First-principles data

Calculations on the Ag<sub>4</sub>Cu (0001) surface (R-3m) (11.4 Å thick layer) with DFT (r2SCAN) yield a work function Φ of 4.5 eV.

Calculations on a (11-20) film of TaCo2NiSi5 (about 8 Å thick (on the ordered crystal's own axes), with Pt for the outermost Co) with DFT (PBEsol) yield a work function Φ of 4.7 eV.

With DFT (PBEsol), we obtain for the HfCo<sub>6</sub>Zn<sub>5</sub> (0 1 0) surface (Cmmm) (12.2 Å thick layer) a work function Φ of 4.8 eV.

With DFT (r2SCAN), we obtain for the (110) surface of TaNb3Ru4 (P4/mmm) (6.4 Å film) a work function Φ of 4.6 eV.